## Pb3ZrTi2O9 (space group Pmm2), +1% biaxial strain in the (001) plane, other dimensions held
DFT-PBEsol results
remark: doubtful
orientationally averaged effective hole mass (harmonic average): 0.528 m₀

## ordered ZnTe0.5Se0.5 (space group P-6m2, No. 187), at a pressure of 3 GPa
DFT-HSE06 results
calculated electronic band gap: 0.57 eV
expt.: ZnTe0.5Se0.5 (alloy, F-43m) at ambient pressure: band gap = 2.12 eV

## ordered Sn0.75Si0.25O2 (space group Pmmm, No. 47), under biaxial strain of +2% in the (010) plane
HSEsol results
calculated electronic band gap: 2.06 eV

## Li2SrNb2O7 (space group Cmcm), -0.5% uniaxial strain along [010]
DFT-PBEsol results
remark: doubtful
orientationally averaged effective hole mass (harmonic average): 2.524 m₀